{"formula": "SnBi3Ag3S8", "sg": "R-3m", "xc": "DFT-r2SCAN", "Ag 4d orbital occupancy per atom": 9.8, "mean energy of the filled silver 4d states measured from the valence band edge [eV]": -3.41, "Bi 6s orbital occupancy per atom": 2.0, "mean energy of the filled bismuth 6s states measured from the valence band edge [eV]": -10.54, "Bi 6p orbital occupancy per atom": 2.2, "Sn 5s orbital occupancy per atom": 1.2}
{"formula": "AuTi4GeC2", "sg": "P-6m2", "xc": "DFT-r2SCAN", "elastic tensor component C11 [GPa]": 296, "elastic tensor component C12 [GPa]": 112, "elastic tensor component C13 [GPa]": 97.0, "elastic tensor component C33 [GPa]": 320, "elastic tensor component C44 [GPa]": 72.7}
{"formula": "C8H15B9O2Ru", "sg": "P21", "xc": "r2SCAN+rVV10", "electron effective mass for density of states calculations [m_e]": 3.5, "conduction band effective density of states Nc at 300 K [cm⁻³]": 1.7e+20, "energy separation between the two lowest conduction bands [eV]": 0.00, "hole effective mass mh* [m_e]": 24, "hole DOS effective mass [m_e]": 16, "effective density of states at the valence band edge at 300 K [cm⁻³]": 1.7e+21}
{"formula": "Ba2RhInN", "sg": "P4/mmm", "xc": "r2SCAN+rVV10", "⟨q_Bader⟩(Ba) [e]": 1.16, "⟨q_Bader⟩(Rh) [e]": -0.21, "⟨q_Bader⟩(In) [e]": -0.88, "⟨q_Bader⟩(N) [e]": -1.23}
{"formula": "TlCs2HCl6", "sg": "I4mm", "xc": "r2SCAN+rVV10", "Cs 5p orbital occupancy per atom": 6.0, "mean energy of the filled cesium 5p states measured from the valence band edge [eV]": -5.94, "Tl 6s orbital occupancy per atom": 1.0, "mean energy of the filled thallium 6s states measured from the valence band edge [eV]": -5.72, "Tl 6p orbital occupancy per atom": 1.4, "H 1s orbital occupancy per atom": 0.4}
{"formula": "Mg2Ba2GeSi", "sg": "P4mm", "xc": "DFT-r2SCAN", "elastic tensor component C11 [GPa]": 81.3, "elastic tensor component C12 [GPa]": 10.5, "elastic tensor component C13 [GPa]": 22.3, "elastic tensor component C33 [GPa]": 52.3, "elastic tensor component C44 [GPa]": 20.6, "elastic tensor component C66 [GPa]": 38.2}
{"formula": "BeTh2SiC", "sg": "P21/m", "xc": "DFT-r2SCAN", "reflectivity at 450 nm [%]": 40, "reflectivity at 550 nm [%]": 43, "reflectivity at 633 nm [%]": 49, "reflectivity at 650 nm [%]": 49}
{"formula": "Ba2Rb14O9", "sg": "P-3", "xc": "r2SCAN+rVV10", "distance to the convex hull [meV per atom]": 9, "atomisation energy per atom [eV/atom]": 3.06, "crystallographic density Dx [g/cm^3]": 4.16}